Compound & Space group & System & Theory & Remark & Result \\
\hline
Nb4FeP & P4/mcc & neutral Nb-on-Fe antisite, 24-atom cell & AM05 & - & DOS near E$_F$ (about ±0.4 eV) 1.024 states/eV per atom \\
CsRhSe$_2$ & P$\bar{3}$m1 & - & DFT-r2SCAN & - & lattice parameter a 3.883 angstrom; unit-cell edge length c 7.901 angstrom; density 6.338 g/cm^3; average nearest-neighbour interatomic distance 2.795 angstrom; minimum interatomic distance 2.544 angstrom \\
MnFe$_3$Co & Imm2 & (010) facet, film thickness 3.5 Å & DFT-PBEsol & - & surface energy γ 3.18 J/m^2 \\
ZrSn4S10 & C2/m & - & PET-OMAD-S+D3(BJ) (machine-learned potential) & - & V/N 21.0 Å³ per atom \\
MgGd$_3$AlS$_7$ & P6$_3$ & neutral interstitial sulfur, simulation box of 24 atoms & DFT-PBEsol & - & largest displacement magnitude among host-lattice atoms 0.605 angstrom \\
MgZnO2 & Pmma & (100) surface, 19.1 Å film & DFT-HSE06 & - & surface energy γ 0.83 J/m^2 \\
Mg$_2$FeGa$_3$ & Cmcm & (010) facet, film thickness 8.5 Å & PBEsol+DMFT & - & calculated bandgap 0.00 eV \\
Ca2Ir3NiGe4 & C222 & In substituting for Ge (site 1 of 3), 1 in 12 & rMS-RPBEl & - & DOS near E$_F$ (about ±0.4 eV) 0.532 states/eV per atom \\
Mg$_3$BN$_3$ & P4/mmm & cobalt substitutional on boron, site fraction 1/8 & DFT-PBEsol & doubtful & substitution energy E$_{sub}$ 3.08 eV \\
Na$_2$CN$_2$ & C2/m & (010) facet, film thickness 19.8 Å & DFT-PBEsol & - & calculated bandgap 3.00 eV \\
Ag$_2$Te$_2$Se & C2/m & (100) facet, film thickness 6.9 Å & mBEEF & - & workfunction 4.74 eV \\
Co3Ni4Al7 & Pm & - & SOGGA & - & DOS near E$_F$ (about ±0.4 eV) 0.545 states/eV per atom \\
V$_5$Mo$_4$ & I4/mmm & - & DFT (LDA) & - & DOS near E$_F$ (about ±0.4 eV) 0.948 states/eV per atom \\
Hf$_2$Ti$_2$Al$_3$ & Cmmm & - & HSE12s & - & DOS near E$_F$ (about ±0.4 eV) 0.436 states/eV per atom \\
Sc5Ga3 & C2/m & In substituting for Ga (site 2 of 2), 1 in 12 & DFT-r2SCAN & - & substitution energy E$_{sub}$ 0.47 eV \\
CaSO$_4$ & I4$_1$/a & indium substitutional on calcium, site fraction 1/8 & DFT (LDA) & - & calculated largest spacing between adjacent energy levels near the Fermi level 3.445 eV; calculated energy gap between occupied and unoccupied states 0.000 eV \\
Sc5Ru4In & P4/mmm & - & PBEsol+DMFT & - & calculated bandgap 0.00 eV \\
LaPd$_5$P & P4/mmm & barium substitutional on lanthanum, site fraction 1/4 & DFT-r2SCAN & - & lattice parameter a 4.088 angstrom; unit-cell edge length c 7.251 angstrom; average distance from the dopant site to its 12 nearest neighbors 3.041 angstrom; change in average atomic volume 0.993 % \\
TaTi$_2$O$_6$ & P4$_2$/mnm & (001) facet, film thickness 4.5 Å & DFT-r2SCAN & - & surface energy γ 1.70 J/m^2 \\
CsRbTe$_3$ & Cmc2$_1$ & (110) facet, film thickness 13.7 Å & DFT-PBEsol & - & CBM depth below vacuum 3.23 eV \\
Ni$_3$Zn$_3$Ga & R$\bar{3}$m & - & DFT-r2SCAN & - & DOS near E$_F$ (about ±0.4 eV) 0.429 states/eV per atom \\
Sn$_2$Ge$_3$ & Cm & neutral oxygen in an interstitial position, Sn-rich case, periodic cell with 30 atoms & DFT-PBEsol & - & formation energy E$_f$ -1.78 eV \\
K$_2$MnHgCl$_6$ & P$\bar{1}$ & (110) facet, film thickness 10.8 Å & DFT-r2SCAN & not the ground state & surface energy γ 0.13 J/m^2 \\
CaAgCuSi$_2$ & - & (100)-oriented slab, ~8 Å thick, outermost Ag replaced by Zn & DFT-HSE06 & - & DOS near E$_F$ (about ±0.2 eV) 0.292 states/eV per atom \\
HgAl2S4 & I-4 & Zn substituting for Al (site 2 of 2), 1 in 16 & optPBE-vdW & - & net magnetic moment of the simulation cell (spin only) 0.999 Bohr magnetons; largest local spin magnetic moment μ$_{spin}$ 0.084 Bohr magnetons \\
CaSiN$_2$ & I$\bar{4}$2d & - & PET-OMat-S (machine-learned potential) & - & B$_0$ 134 GPa \\
CdIn$_2$SeTe$_3$ & P1 & neutral indium on the selenium site, 35-atom supercell, elemental reference states & PET-OMat-S (machine-learned potential) & - & formation energy E$_f$ 2.11 eV \\
HgP$_2$ & P4$_3$2$_1$2 & (100) facet, film thickness 7.9 Å & DFT-r2SCAN & - & ionization potential (IP) 4.78 eV \\
Ga$_4$InAsP$_4$ & C2 & - & PBE0 & - & calculated bandgap 2.54 eV \\
Y$_6$Te$_3$Se$_2$ & C2/m & phosphorus substitutional on selenium, site fraction 1/6 & DFT-r2SCAN & - & DOS near E$_F$ (about ±0.4 eV) 0.567 states/eV per atom \\
Ti$_2$CSb & R$\bar{3}$m & neutral missing titanium atom, simulation box of 28 atoms & DFT-HSE06 & - & DOS near E$_F$ (about ±0.4 eV) 0.519 states/eV per atom \\
Y2SbTe & R-3m & - & DFT-r2SCAN & - & calculated bandgap 0.00 eV \\